Relaxed structures from a DFT study of Cu on Ga's site at the As core of the Frank partial of vacancy type in GaAs (F-43m)

They can include metastable forms and reference structures, such as a clean host or a free molecule. Learned potentials proposed many of the starting structures, and made any amorphous part.

The defect in the dipole's cell (As308CuGa307), relaxed in r2SCAN:
616
Lattice="21.3215 -21.2769 -1.8854 20.0624 21.2769 1.9412 0 0 16.0337" pbc="T T T"
Ga 26.286 -11.038 0.03
As 26.293 -8.581 0.033
Ga 28.542 -7.618 0.006
As 33.074 -7.466 0.028
Ga 35.277 -6.269 0.049
As 28.518 -5.209 0.02
Ga 24.014 -4.543 0.039
As 7.92 -4.159 0.044
Ga 30.561 -3.884 0.033
As 35.282 -3.741 0.049
Ga 10.286 -3.611 -0.027
Ga 3.358 -2.952 0.034
As 24.107 -2.109 0.035
Ga 29.549 -1.7 0.033
Ga 26.37 -1.223 0.02
As 3.493 -0.467 0.049
As 19.099 -18.344 0.094
Ga 21.485 -17.58 0.097
As 21.577 -15.117 0.075
Ga 23.934 -14.336 0.063
Ga 16.942 -14.101 0.08
As 23.967 -11.873 0.052
As 17 -11.637 0.074
Ga 19.346 -10.95 0.067
Ga 12.427 -10.394 0.079
As 19.383 -8.501 0.064
As 12.446 -7.939 0.089
Ga 21.704 -7.755 0.053
Ga 14.821 -7.406 0.073
Ga 7.869 -6.629 0.052
As 21.715 -5.31 0.052
As 14.866 -4.985 0.092
Ga 17.203 -4.337 0.074
Ga 37.64 -2.855 0.056
As 17.237 -1.921 0.069
Ga 19.55 -1.179 0.055
Ga 12.715 -0.629 0.071
As 37.708 -0.357 0.051
As 12.588 1.711 0.869
Ga 9.476 7.553 1.78
As 7.354 6.186 1.94
As 14.092 7.641 1.915
As 9.536 10.014 1.871
As 16.309 11.018 1.946
Ga 11.689 11.32 1.905
Ga 27.454 -14.287 2.035
As 27.473 -11.787 2.04
Ga 29.69 -10.632 2.011
As 29.765 -8.168 2.029
Ga 25.153 -7.766 2.039
Ga 31.898 -6.794 2.037
As 25.157 -5.315 2.04
Ga 27.416 -4.389 2.024
As 31.894 -4.282 2.038
As 4.506 -3.831 2.039
Ga 6.894 -3.162 2.046
Ga 34.057 -2.941 2.047
As 20.689 -2.019 2.05
As 27.734 -1.956 2.027
Ga 22.995 -1.248 2.04
As 7.16 -0.647 2.039
As 34.063 -0.308 2.041
Ga 4.804 0.321 2.031
Ga 31.871 0.995 2.03
As 22.982 1.18 2.034
Ga 25.29 1.955 2.027
As 4.961 2.822 2.014
As 32.151 3.479 2.022
Ga 7.367 3.613 2.022
Ga 34.536 4.033 2.025
As 25.295 4.363 2.018
As 18.53 4.518 2.031
Ga 27.64 4.933 2.017
Ga 20.818 5.302 2.018
As 34.647 6.521 2.015
As 27.72 7.367 2.004
As 20.843 7.741 1.988
Ga 30.099 7.871 2.009
Ga 23.157 8.483 1.995
Ga 16.336 8.576 1.956
As 30.122 10.329 2.002
As 23.188 10.927 1.982
Ga 25.527 11.612 1.991
Ga 18.614 11.863 1.961
As 25.566 14.06 1.982
As 18.64 14.319 1.954
Ga 20.981 15.105 1.967
As 21.049 17.565 1.961
As 22.673 -18.407 2.105
Ga 17.931 -17.49 2.097
As 25.113 -15.146 2.069
As 18.057 -15.011 2.085
Ga 20.418 -14.278 2.08
As 20.478 -11.815 2.07
As 13.544 -11.33 2.073
Ga 22.813 -11.044 2.058
Ga 15.9 -10.722 2.082
As 22.844 -8.587 2.054
As 15.929 -8.277 2.086
As 8.961 -7.56 2.062
Ga 18.274 -7.628 2.07
Ga 11.313 -6.961 2.068
As 18.307 -5.193 2.075
As 11.33 -4.478 2.076
Ga 20.617 -4.456 2.059
Ga 13.741 -4.121 2.079
As 13.72 -1.726 2.067
Ga 16.094 -1.088 2.068
Ga 38.947 0.453 2.054
As 16.252 1.306 2.075
Ga 18.517 2.088 2.05
Ga 13.991 5.246 2.11
As 11.569 4.729 2.521
As 12.745 1.488 3.379
As 10.849 6.866 3.659
Ga 12.895 8.267 3.896
As 12.893 10.701 3.918
Ga 15.132 11.764 3.948
As 15.151 14.243 3.942
As 17.505 17.595 3.949
Ga 26.275 -11.038 4.044
As 26.285 -8.579 4.046
Ga 28.52 -7.587 4.026
As 33.079 -7.478 4.041
As 28.505 -5.188 4.036
Ga 24.02 -4.544 4.047
Ga 30.559 -3.881 4.039
As 35.283 -3.742 4.049
Ga 3.355 -2.957 4.036
As 24.109 -2.11 4.045
Ga 29.547 -1.698 4.02
Ga 19.568 -1.17 4.048
Ga 26.373 -1.228 4.04
As 3.497 -0.473 4.009
Ga 1.158 0.397 4.002
As 30.53 0.503 4.039
Ga 35.356 0.514 4.038
As 26.394 1.153 4.042
Ga 21.858 2.018 4.042
Ga 15.043 2.103 4.012
As 8.549 2.614 4.047
As 35.611 3.048 4.034
Ga 3.742 3.654 3.998
As 28.73 4.123 4.041
As 21.91 4.452 4.03
Ga 31.118 4.484 4.038
Ga 24.216 5.195 4.039
Ga 17.43 5.341 4.035
As 31.206 6.943 4.019
Ga 33.57 7.486 4.022
As 24.269 7.625 4
As 17.438 7.775 3.981
Ga 26.608 8.281 3.988
Ga 19.733 8.584 3.994
As 26.641 10.715 3.989
As 19.749 11.033 3.974
Ga 29.015 11.257 4.004
Ga 22.075 11.798 3.984
As 22.121 14.255 3.975
Ga 24.474 14.972 3.988
Ga 17.469 15.126 3.956
Ga 19.874 18.398 3.96
As 19.966 20.876 3.953
As 19.101 -18.345 4.104
Ga 21.487 -17.583 4.109
As 21.576 -15.12 4.087
Ga 23.932 -14.34 4.076
Ga 16.94 -14.106 4.088
As 23.96 -11.876 4.064
As 17 -11.641 4.085
Ga 19.347 -10.953 4.076
Ga 12.436 -10.386 4.064
As 19.385 -8.504 4.072
As 12.451 -7.932 4.051
Ga 21.707 -7.756 4.06
Ga 14.818 -7.374 4.092
Ga 7.859 -6.631 4.066
Ga 35.279 -6.271 4.057
As 21.72 -5.311 4.06
As 14.847 -4.939 4.105
Ga 17.198 -4.331 4.076
As 7.903 -4.159 4.074
Ga 37.64 -2.854 4.065
As 17.257 -1.913 4.054
Ga 12.711 -0.799 4.121
As 37.706 -0.356 4.056
As 19.561 1.261 4.08
As 15.17 4.496 4.071
Ga 10.273 -3.642 4.181
Ga 8.243 0.113 4.155
Ga 11.025 3.077 4.236
As 10.353 -1.222 4.81
Ga 28.608 1.833 4.798
Ga 9.556 7.319 5.782
As 9.6 9.868 5.831
As 7.342 6.148 5.901
As 13.995 7.525 5.934
Ga 11.689 11.3 5.923
Ga 27.487 -14.307 6.047
As 27.487 -11.802 6.036
Ga 29.719 -10.675 5.958
As 29.778 -8.196 6.004
Ga 31.895 -6.789 6.036
Ga 27.415 -4.38 6.044
As 31.892 -4.275 6.044
As 4.474 -3.845 6.049
As 27.75 -1.951 6.042
Ga 22.983 -1.258 6.048
As 34.123 -0.338 6.05
Ga 4.665 0.341 6.037
Ga 31.93 0.875 6.04
As 22.939 1.17 6.047
Ga 25.218 1.915 6.037
As 4.946 2.823 6.001
As 32.148 3.417 6.031
Ga 7.368 3.604 6.016
Ga 34.521 4.025 6.036
As 25.337 4.345 6.026
Ga 27.666 5.067 6.024
Ga 20.806 5.292 6.036
As 34.644 6.514 6.029
As 27.707 7.464 6.013
As 20.855 7.734 5.995
Ga 30.103 7.89 6.018
Ga 16.252 8.514 5.976
Ga 23.166 8.483 6.002
As 30.131 10.344 6.012
As 23.188 10.924 5.99
As 16.284 10.976 5.96
Ga 25.532 11.59 5.999
Ga 18.593 11.842 5.974
As 25.563 14.043 5.995
As 18.629 14.305 5.964
Ga 20.971 15.096 5.975
As 21.045 17.559 5.967
As 22.684 -18.406 6.116
Ga 17.93 -17.49 6.105
As 25.131 -15.146 6.076
As 18.055 -15.011 6.094
Ga 20.415 -14.277 6.089
As 20.477 -11.814 6.08
As 13.535 -11.307 6.084
Ga 22.811 -11.042 6.068
Ga 15.896 -10.72 6.088
As 22.843 -8.584 6.065
As 15.925 -8.274 6.092
Ga 25.151 -7.761 6.051
As 8.975 -7.564 6.069
Ga 18.273 -7.63 6.076
Ga 11.361 -7.084 6.084
As 25.157 -5.31 6.052
As 18.302 -5.198 6.075
As 11.416 -4.657 6.092
Ga 20.613 -4.46 6.064
Ga 13.757 -4.021 6.111
Ga 6.842 -3.162 6.077
Ga 34.072 -2.955 6.054
As 20.676 -2.026 6.057
As 13.865 -1.58 6.127
Ga 16.215 -1.042 6.072
As 6.925 -0.632 6.096
Ga 38.956 0.451 6.063
As 16.063 1.359 6.115
Ga 18.393 2.104 6.07
As 18.507 4.53 6.06
Ga 13.908 5.081 6.057
As 12.097 3.466 6.366
As 10.391 -1.175 7.333
Ga 28.61 1.835 7.272
As 10.698 6.858 7.845
Ga 12.829 8.188 7.935
As 12.876 10.652 7.934
Ga 26.287 -11.039 8.045
As 26.294 -8.582 8.049
Ga 28.542 -7.618 8.023
As 33.073 -7.463 8.048
As 28.517 -5.209 8.037
Ga 30.56 -3.883 8.049
Ga 10.293 -3.599 7.993
Ga 29.547 -1.699 8.049
Ga 26.37 -1.223 8.037
Ga 8.338 0.214 7.972
Ga 1.161 0.398 8.041
As 30.529 0.504 8.038
As 26.396 1.158 8.032
As 8.572 2.829 8.047
As 35.611 3.045 8.04
Ga 3.759 3.655 8.005
As 28.731 4.13 8.012
As 21.918 4.451 8.037
Ga 31.12 4.487 8.02
Ga 24.222 5.194 8.014
As 31.207 6.947 8.022
Ga 33.568 7.502 8.028
As 24.267 7.625 8.013
As 17.444 7.772 7.977
Ga 26.607 8.28 8.034
Ga 19.738 8.58 7.989
As 26.638 10.713 8.015
As 19.749 11.028 7.98
Ga 29.01 11.257 8.015
Ga 15.112 11.748 7.957
Ga 22.073 11.793 7.991
As 15.145 14.236 7.952
As 22.114 14.248 7.984
Ga 24.463 14.963 7.993
Ga 17.465 15.123 7.966
As 17.507 17.596 7.958
Ga 19.881 18.401 7.97
As 19.992 20.879 7.962
As 19.1 -18.344 8.11
Ga 21.486 -17.58 8.113
As 21.578 -15.117 8.091
Ga 23.935 -14.336 8.078
Ga 16.942 -14.1 8.097
As 23.968 -11.874 8.068
As 17.001 -11.635 8.092
Ga 19.347 -10.949 8.084
Ga 12.432 -10.387 8.101
As 19.383 -8.5 8.081
As 12.453 -7.929 8.116
Ga 21.705 -7.754 8.069
Ga 14.819 -7.363 8.094
Ga 7.873 -6.623 8.07
Ga 35.276 -6.268 8.068
As 21.715 -5.309 8.069
As 14.854 -4.925 8.111
Ga 24.015 -4.542 8.056
Ga 17.207 -4.333 8.08
As 7.928 -4.153 8.064
As 35.282 -3.74 8.067
Ga 3.362 -2.952 8.057
Ga 37.64 -2.854 8.074
As 24.108 -2.108 8.053
As 17.276 -1.918 8.077
Ga 19.58 -1.173 8.073
Ga 12.725 -0.619 8.095
As 3.5 -0.467 8.068
As 37.707 -0.357 8.068
Ga 35.356 0.513 8.063
As 19.559 1.258 8.053
Ga 21.857 2.017 8.054
Ga 10.706 4.354 8.148
As 15.109 4.505 8.1
Ga 17.384 5.341 8.068
Ga 14.962 2.098 8.211
As 12.571 1.739 8.789
Ga 9.471 7.558 9.81
As 14.089 7.634 9.938
As 9.536 10.018 9.895
Ga 11.688 11.325 9.928
Ga 29.687 -10.628 10.032
As 29.764 -8.165 10.047
Ga 27.415 -4.388 10.041
As 27.733 -1.956 10.045
Ga 4.821 0.324 10.046
Ga 31.871 0.995 10.046
Ga 25.293 1.957 10.047
As 4.956 2.825 10.027
As 32.152 3.48 10.039
Ga 7.354 3.621 10.031
Ga 34.537 4.034 10.042
As 25.298 4.365 10.038
Ga 27.643 4.935 10.037
Ga 20.82 5.304 10.04
As 7.349 6.19 9.955
As 34.647 6.522 10.033
As 27.723 7.37 10.023
As 20.842 7.742 10.007
Ga 30.102 7.877 10.028
Ga 23.157 8.485 10.013
Ga 16.333 8.569 9.977
As 30.126 10.337 10.022
As 23.189 10.928 10
As 16.308 11.013 9.966
Ga 25.529 11.615 10.008
Ga 18.612 11.859 9.982
As 25.57 14.063 10
As 18.64 14.317 9.974
Ga 20.981 15.104 9.987
As 21.051 17.564 9.981
As 22.673 -18.406 10.122
Ga 17.932 -17.491 10.113
As 25.111 -15.144 10.086
As 18.059 -15.012 10.1
Ga 20.42 -14.277 10.097
Ga 27.451 -14.285 10.054
As 20.479 -11.815 10.087
As 27.471 -11.786 10.057
As 13.547 -11.328 10.092
Ga 22.814 -11.044 10.074
Ga 15.9 -10.712 10.094
As 22.844 -8.587 10.071
As 15.928 -8.262 10.098
Ga 25.153 -7.766 10.056
Ga 18.275 -7.622 10.086
As 8.979 -7.533 10.082
Ga 11.33 -6.922 10.091
Ga 31.896 -6.791 10.056
As 25.156 -5.315 10.057
As 18.303 -5.187 10.089
Ga 20.615 -4.454 10.075
As 11.365 -4.425 10.095
As 31.892 -4.279 10.055
Ga 13.77 -4.014 10.127
As 4.524 -3.823 10.06
Ga 6.917 -3.137 10.069
Ga 34.057 -2.939 10.064
As 20.694 -2.018 10.075
Ga 22.999 -1.248 10.061
Ga 16.133 -1.083 10.063
As 7.193 -0.628 10.063
As 34.063 -0.307 10.058
Ga 38.949 0.453 10.071
As 22.986 1.18 10.058
As 16.238 1.308 10.106
Ga 18.506 2.096 10.079
As 18.531 4.521 10.052
Ga 13.986 5.238 10.126
As 13.753 -1.597 10.163
As 11.567 4.712 10.534
As 12.569 1.345 11.251
As 10.848 6.854 11.681
Ga 12.891 8.26 11.919
As 12.892 10.696 11.937
Ga 28.518 -7.585 12.044
Ga 29.546 -1.697 12.034
As 3.504 -0.47 12.023
Ga 1.162 0.397 12.016
Ga 14.909 1.982 12.026
Ga 3.74 3.656 12.015
As 21.91 4.453 12.049
As 31.208 6.945 12.036
Ga 33.572 7.488 12.04
As 24.273 7.63 12.017
As 17.419 7.739 11.999
Ga 26.613 8.291 12.006
Ga 19.718 8.566 12.012
As 26.651 10.728 12.006
As 19.744 11.02 11.992
Ga 29.025 11.277 12.024
Ga 15.13 11.762 11.967
Ga 22.073 11.795 12.002
As 15.15 14.241 11.959
As 22.127 14.254 11.994
Ga 24.482 14.981 12.006
Ga 17.468 15.125 11.974
As 17.505 17.595 11.967
Ga 19.874 18.398 11.978
As 19.968 20.876 11.97
As 19.101 -18.345 12.121
Ga 21.487 -17.583 12.126
As 21.576 -15.12 12.104
Ga 23.931 -14.34 12.094
Ga 16.941 -14.105 12.102
As 23.96 -11.876 12.082
As 17.001 -11.64 12.095
Ga 19.347 -10.95 12.091
Ga 26.273 -11.038 12.063
Ga 12.438 -10.379 12.081
As 26.284 -8.579 12.063
As 19.384 -8.501 12.089
As 12.454 -7.922 12.067
Ga 21.706 -7.756 12.077
As 33.078 -7.477 12.057
Ga 14.82 -7.36 12.104
Ga 7.9 -6.575 12.087
Ga 35.277 -6.27 12.073
As 21.718 -5.311 12.077
As 28.504 -5.186 12.053
As 14.845 -4.927 12.131
Ga 24.018 -4.545 12.064
Ga 17.195 -4.325 12.094
As 7.978 -4.08 12.101
Ga 30.558 -3.88 12.057
As 35.282 -3.741 12.066
Ga 3.36 -2.954 12.051
Ga 37.639 -2.853 12.081
As 24.109 -2.111 12.066
As 17.25 -1.908 12.078
Ga 19.56 -1.172 12.071
Ga 26.373 -1.228 12.059
Cu 12.692 -0.844 12.139
As 37.706 -0.356 12.072
As 30.532 0.503 12.055
Ga 35.356 0.514 12.054
As 26.397 1.153 12.06
As 19.551 1.259 12.101
Ga 21.851 2.018 12.061
As 8.51 2.642 12.064
As 35.612 3.048 12.05
As 28.733 4.123 12.059
As 15.117 4.406 12.081
Ga 31.12 4.485 12.055
Ga 24.218 5.198 12.058
Ga 17.387 5.292 12.052
Ga 10.372 -3.511 12.199
Ga 8.275 0.139 12.199
Ga 10.984 3.04 12.233
Ga 28.611 1.832 12.815
As 10.463 -1.032 12.903
Ga 9.556 7.319 13.806
As 9.598 9.868 13.848
As 7.337 6.156 13.922
As 13.992 7.495 13.944
Ga 11.687 11.301 13.939
Ga 29.717 -10.673 13.974
As 29.777 -8.194 14.02
As 4.938 2.827 14.021
As 32.149 3.416 14.047
Ga 7.354 3.617 14.043
As 25.339 4.345 14.042
Ga 27.668 5.068 14.041
Ga 20.792 5.286 14.05
As 34.645 6.513 14.045
As 27.709 7.466 14.029
As 20.855 7.731 14.011
Ga 30.105 7.893 14.034
Ga 16.243 8.499 13.991
Ga 23.169 8.49 14.018
As 30.133 10.348 14.028
As 23.201 10.937 14.007
As 16.282 10.965 13.974
Ga 25.548 11.614 14.015
Ga 18.59 11.837 13.99
As 25.596 14.077 14.011
As 18.63 14.301 13.98
Ga 20.972 15.096 13.991
As 21.048 17.559 13.983
As 22.683 -18.406 14.135
Ga 17.929 -17.49 14.121
As 25.129 -15.146 14.096
As 18.055 -15.01 14.11
Ga 20.415 -14.277 14.106
Ga 27.485 -14.306 14.069
As 20.476 -11.814 14.097
As 27.485 -11.801 14.055
As 13.536 -11.309 14.097
Ga 22.81 -11.042 14.086
Ga 15.898 -10.727 14.099
As 22.842 -8.584 14.082
As 15.928 -8.284 14.097
Ga 25.151 -7.761 14.068
As 8.977 -7.559 14.085
Ga 18.272 -7.628 14.094
Ga 11.357 -7.07 14.092
Ga 31.895 -6.789 14.053
As 25.156 -5.311 14.069
As 18.297 -5.195 14.095
As 11.425 -4.64 14.104
Ga 20.609 -4.462 14.081
Ga 27.414 -4.38 14.061
As 31.892 -4.275 14.061
As 4.483 -3.838 14.063
Ga 6.851 -3.14 14.095
Ga 34.072 -2.955 14.071
As 20.667 -2.028 14.08
As 27.751 -1.951 14.06
As 13.787 -1.617 14.081
Ga 22.976 -1.259 14.068
Ga 16.135 -1.087 14.088
As 6.928 -0.617 14.119
As 34.123 -0.338 14.066
Ga 4.664 0.344 14.055
Ga 38.957 0.451 14.078
Ga 31.931 0.874 14.057
As 22.939 1.168 14.061
As 16.008 1.324 14.13
Ga 25.218 1.915 14.052
Ga 18.348 2.086 14.079
Ga 34.522 4.024 14.053
As 18.488 4.515 14.076
Ga 13.874 5.04 14.066
Ga 13.772 -4.028 14.166
As 12.092 3.385 14.361
Ga 28.61 1.834 15.288
As 10.366 -1.163 15.405
As 10.708 6.834 15.855
Ga 12.83 8.179 15.942
As 12.877 10.645 15.945
Ga 8.324 0.221 16.009
As 26.396 1.157 16.047
Ga 3.758 3.655 16.027
As 28.731 4.129 16.028
As 21.912 4.448 16.048
Ga 31.12 4.486 16.035
Ga 24.217 5.193 16.026
As 31.207 6.945 16.036
Ga 33.568 7.501 16.043
As 24.266 7.625 16.027
As 17.444 7.769 15.992
Ga 26.606 8.281 16.049
Ga 19.737 8.58 16.005
As 26.639 10.716 16.031
As 19.751 11.028 15.995
Ga 29.011 11.259 16.03
Ga 15.111 11.746 15.969
Ga 22.076 11.796 16.007
As 15.144 14.234 15.966
As 22.119 14.251 15.998
Ga 24.469 14.971 16.008
Ga 17.465 15.123 15.98
As 17.506 17.596 15.973
Ga 19.88 18.401 15.984
As 19.992 20.879 15.976
Ga 1.156 0.398 16.056
As 30.53 0.503 16.054
Ga 35.357 0.512 16.079
As 19.55 1.251 16.053
Ga 21.849 2.013 16.062
As 8.568 2.826 16.065
As 35.611 3.044 16.057
As 15.096 4.5 16.113
Ga 17.371 5.337 16.084
Ga 14.936 2.095 16.235
Ga 10.727 4.315 16.154
